1. freestanding (100)-oriented antipolar Pbca Hf0.5Zr0.5O2 thin film with a thickness of 12 cation layers, indices based on a 10.0 × 5.2 × 5.1 Å unit cell, layered Hf/Zr ordering, bare surfaces: r2SCAN+rVV10 (remark: not checked against measurements) layer-averaged cation Bader charge (cation layer 1 from the surface, mean of top and bottom) 2.58 e, layer-averaged cation Bader charge (cation layer 2 from the surface, mean of top and bottom) 2.66 e, layer-averaged cation Bader charge (cation layer 3 from the surface, mean of top and bottom) 2.67 e, layer-averaged cation Bader charge (cation layer 4 from the surface, mean of top and bottom) 2.67 e, layer-averaged cation Bader charge (cation layer 5 from the surface, mean of top and bottom) 2.67 e, layer-averaged cation Bader charge (cation layer 6 from the surface, mean of top and bottom) 2.67 e
2. a free-standing (001) film of 6 cation layers cut from antipolar orthorhombic (Pbca) ZrO2, indexed on a 10.1 × 5.3 × 5.1 Å cell, with 5 H2O taken up on each face per 53 Å² cell: r2SCAN+rVV10 (remark: not checked against measurements; some molecules are loosely bound and turn easily; sensitive to the arrangement of H) average net cation charge from Bader analysis in cation layer 1, counted from the termination with the higher vacuum level 2.70 e, average net cation charge from Bader analysis in cation layer 2, counted from the termination with the higher vacuum level 2.68 e, average net cation charge from Bader analysis in cation layer 3, counted from the termination with the higher vacuum level 2.68 e, average net cation charge from Bader analysis in cation layer 4, counted from the termination with the higher vacuum level 2.68 e, average net cation charge from Bader analysis in cation layer 5, counted from the termination with the higher vacuum level 2.68 e, average net cation charge from Bader analysis in cation layer 6, counted from the termination with the higher vacuum level 2.69 e
3. a free-standing (-201) film of 8 cation layers cut from θ (C2/m) Al2O3, indexed on a 11.8 × 2.9 × 5.6 Å cell, bare: r2SCAN+rVV10 (remark: not checked against measurements) layer-averaged cation Bader charge (cation layer 1 from the surface, mean of top and bottom) 2.49 e, layer-averaged cation Bader charge (cation layer 2 from the surface, mean of top and bottom) 2.50 e, layer-averaged cation Bader charge (cation layer 3 from the surface, mean of top and bottom) 2.50 e, layer-averaged cation Bader charge (cation layer 4 from the surface, mean of top and bottom) 2.50 e
4. a free-standing (011) film of 8 cation layers cut from monoclinic (P21/c) HfO2, with 4 H2O taken up on each face per 37 Å² cell: r2SCAN+rVV10 (remark: not checked against measurements) layer-averaged cation Bader charge (cation layer 1 from the surface, mean of top and bottom) 2.68 e, layer-averaged cation Bader charge (cation layer 2 from the surface, mean of top and bottom) 2.66 e, layer-averaged cation Bader charge (cation layer 3 from the surface, mean of top and bottom) 2.65 e, layer-averaged cation Bader charge (cation layer 4 from the surface, mean of top and bottom) 2.65 e
5. free-standing (11-20) film of 5 cation layers cut from hexagonal (P-3m1) La2O3, indices in the a, b, c = 3.9, 3.9, 6.1 Å setting, adsorbate-free: r2SCAN+rVV10 (remark: not checked against measurements) layer-averaged cation Bader charge (cation layer 1 from the surface, mean of top and bottom) 2.03 e, layer-averaged cation Bader charge (cation layer 2 from the surface, mean of top and bottom) 2.08 e, layer-averaged cation Bader charge (cation layer 3 from the surface, mean of top and bottom) 2.08 e
6. isolated slab of 2 cation layers cleaved from bulk brookite TiO2 parallel to (210), indices in the a, b, c = 9.2, 5.4, 5.1 Å setting, adsorbate-free: r2SCAN+rVV10 (remark: not checked against measurements) layer-averaged cation Bader charge (cation layer 1 from the surface, mean of top and bottom) 2.29 e
7. free-standing (0001) film of 8 cation layers cut from layered hexagonal (P63/mmc) ZnO, indices in the a, b, c = 3.4, 3.4, 4.4 Å setting, adsorbate-free: r2SCAN+rVV10 (remark: not checked against measurements) layer-averaged cation Bader charge (cation layer 1 from the surface, mean of top and bottom) 1.27 e, layer-averaged cation Bader charge (cation layer 2 from the surface, mean of top and bottom) 1.29 e, layer-averaged cation Bader charge (cation layer 3 from the surface, mean of top and bottom) 1.29 e, layer-averaged cation Bader charge (cation layer 4 from the surface, mean of top and bottom) 1.29 e
8. a free-standing (001) film of 6 cation layers cut from β (C2/m) Ga2O3, indexed on a 12.2 × 3.0 × 5.8 Å cell, 2×1 cell, with 1 NH3 taken up on each face per 37 Å² cell: r2SCAN+rVV10 (remark: not checked against measurements) layer-averaged cation Bader charge (cation layer 1 from the surface, mean of top and bottom) 1.89 e, layer-averaged cation Bader charge (cation layer 2 from the surface, mean of top and bottom) 1.95 e, layer-averaged cation Bader charge (cation layer 3 from the surface, mean of top and bottom) 1.95 e